{"compound": "(100) face of molybdenum with one iridium atom incorporated substitutionally in its first atomic layer", "method": "BEEF-vdW on rescaled rev-vdW-DF2 geometries", "remark": "the same calculation in rev-vdW-DF2 missed its lab check on pure metals", "substitution energy of Ir for Mo relative to bulk Ir and bulk Mo [eV]": -1.08, "energy change on moving the impurity to this site from an equivalent site 4.6 Å below the surface [eV]": -1.17}
{"compound": "amorphous In-Ga-Zn oxide (In:Ga:Zn = 5:1:6)", "system": "O atom (bonded to 4 In; 3.85 Å from the defect) at an O vacancy holding one H (charge -1; as H on metal; the missing O was bonded to 2 In and 2 Zn; nearest metals Zn at 1.8 Å, In at 1.9 Å, In at 1.9 Å, Zn at 2.5 Å and Zn at 3.1 Å)", "method": "HSE06 on r2SCAN geometries", "remark": "such values missed their lab check; a learned potential made the glass; the structure isn't a minimum in HSE06; metals trap two of the electrons, and in HSE06 such forms are almost never as stable as charge +1", "¹⁷O quadrupole coupling constant (C_Q) [MHz]": -1.94}
{"compound": "anatase-phase TiO₂ in which 1 B and 1 Ta replace Ti atoms in a cell of 16 formula units", "system": "relaxed to zero stress, lowest-energy configuration sampled, SG P1", "method": "PBEsol", "remark": "not checked against measurements", "lowest Γ-point optical phonon frequency (48-atom cell, no LO-TO splitting) [cm^-1]": 65, "maximum optical phonon frequency at Γ (48-atom cell, LO–TO splitting neglected) [cm^-1]": 1286}
{"compound": "neutral In–As bond hydrolysis in In(OH)₂(H₂O)–AsH₂ (InAs cluster model) in water", "system": "hydrolytic cleavage in neat water with 3 additional explicit waters", "method": "r2SCAN-D4/SMD//B3LYP-D4", "remark": "this method missed its lab check; the metal has fewer neighbors than in many solids, so may react far more easily than its film; the metal may hold too few waters; ωB97M-V's barriers on metals are below measured ones", "log₁₀(k_TST/s⁻¹) per bond (pure H₂O, 25 °C)": -3.5}
{"compound": "amorphous Ga-Zn oxide (Ga:Zn = 1:2)", "system": "Ga atom (bonded to 4 O; 3.63 Å from the defect) at an O vacancy (charge 0; the missing O was bonded to 1 Ga and 3 Zn; nearest metals Ga at 1.4 Å, Zn at 2.0 Å, Zn at 2.4 Å, Zn at 2.5 Å and Ga at 3.4 Å)", "method": "r2SCAN", "remark": "such values missed their lab check; a learned potential made the glass; includes a lasting rearrangement of the glass", "⁷¹Ga quadrupole coupling constant (C_Q) [MHz]": 14.4, "electric field gradient asymmetry parameter": 0.29}
{"compound": "ferroelectric orthorhombic HfO₂", "system": "La(Hf) defect, charge +1, spin 1, about C1 symmetry, nucleus: Hf with 7 O at 2.02 to 2.23 Å, 2.19 Å from the atom with the most spin", "method": "PBEsol on HSE06 geometries", "remark": "a lower, rearranged state exists; the defect's images may have set the spin's place; the electron may be partly the host's own", "spin density integrated over the atom's Voronoi cell [electrons]": -0.011}
{"compound": "amorphous In-Zn oxide (In:Zn = 1:2)", "system": "Zn atom (bonded to 5 O at 1.98 to 2.39 Å), defect-free, quenched sample 7", "method": "r2SCAN", "remark": "such values missed their lab check; a learned potential made the glass", "⁶⁷Zn C_Q [MHz]": 34.9, "electric field gradient asymmetry parameter": 0.39}
{"compound": "Co", "space_group": "Fm-3m", "system": "Sᵢ defect, ferromagnetic state, most favorable site, S–Co coordination number 6", "method": "RPBE", "net Bader charge of sulfur [e]": -0.71, "S Bader volume [Å3]": 11.9, "μ(S) [μB]": 0.02, "total magnetic moment change ΔM with respect to the pristine host [μB]": -4.6}
{"compound": "In-Ga-Zn oxide (amorphous, 3:1:1 metal atomic ratio)", "system": "O atom (bonded to 1 In and 2 Ga; to 2 In and 1 Ga without the defect; 3.62 Å from the defect) at an O vacancy with one H 2.2 Å away (charge -1; as H on metal; the missing O was bonded to 2 In and 1 Zn; the metals nearest to the vacant site are In at 1.6 Å, Zn at 1.7 Å, In at 2.4 Å, Ga at 3.3 Å and In at 3.5 Å)", "method": "HSE06 on r2SCAN geometries", "remark": "such values missed their lab check; a learned potential made the glass; it may ionize in a larger cell; metals trap two of the electrons, and in HSE06 such forms are almost never as stable as charge +1", "¹⁷O quadrupole coupling constant (C_Q) [MHz]": 3.49}
{"compound": "β-SiC", "system": "C(Si)–C(Si) pair, 3C polytype, charge +1, spin 1/2, about Cs symmetry, nucleus: Si with 4 C at 1.87 to 1.90 Å, 1.9 Å from the atom with the most spin, mean of 2 alike", "method": "r2SCAN on HSE06 geometries", "spin density integrated over the atom's Voronoi cell [electrons]": 0.004}
{"compound": "InP", "system": "In(P) defect, charge +3, spin 1/2, about Cs symmetry, nucleus: In with 4 P at 2.54 to 2.57 Å, 6.52 Å from the atom with the most spin, mean of 2 alike", "method": "HSE06", "remark": "this charge is never the stable one", "spin density integrated over the atom's Voronoi cell [electrons]": 0.008, "net s-electron spin within the atom's projector augmented-wave sphere [electrons]": 0.001, "integrated p spin density inside the atomic PAW sphere [electrons]": 0.006, "d contribution to the site's PAW-sphere spin magnetisation [electrons]": 0.003}
{"compound": "cluster of 5 Co atoms on the bare RuO₂(110) surface", "system": "lowest total energy among the structures sampled, no cluster-surface reaction", "method": "r2SCAN+rVV10", "remark": "this method missed its lab check; the slab's magnetism may be an artefact", "energy gain per atom on clustering of isolated adatoms (positive if clustering is favourable) [eV]": 0.44}
{"compound": "reaction Ti(HN(CH3)2)(N(CH3)2)2CpN* → Ti(N(CH3)2)2CpN* + HN(CH3)2* on N/Ti-terminated TiN(100)", "method": "harmonic transition-state theory on RPBE//rev-vdW-DF2", "remark": "only an estimate, as no saddle converged", "log10 of the forward rate coefficient in s⁻¹ at 200 °C": 10.3, "log10 of the forward rate coefficient in s⁻¹ at 300 °C": 10.7, "log10 of the forward rate coefficient in s⁻¹ at 400 °C": 11.0, "log10 of the backward rate constant in site⁻¹ s⁻¹ at 300 °C and unit coverages": 8.8}
{"compound": "a Si dangling bond (backed by three Si) with B in place of the Si near the interface of nitrided SiO2 on Si(001)", "system": "1.4 Å into the Si from interface 1", "method": "r2SCAN", "remark": "one site in one model; shallow levels aren't counted", "equilibrium charge state at E_F = E_VBM of Si [e]": 0.00, "equilibrium charge state at E_F = E_C in Si [e]": -1}
{"compound": "AlN", "system": "Be(Al)–V(N) pair, total spin moment of 1 μB in the +1 charge state and 0 μB in the 0 charge state", "method": "HSE06", "(0/+) defect level above the top of the valence band [eV]": 1.75, "(0/+) defect level below the bottom of the conduction band [eV]": 3.85}
{"compound": "gas-phase dissociative electron attachment e⁻ + Sc(OH)(OiPr)2 → Sc(OH)(OiPr) + OiPr⁻", "method": "ωB97M-V//ωB97X-D3(BJ)", "remark": "not checked against measurements", "thermodynamic energy threshold E_thr at 0 K [eV]": 3.23}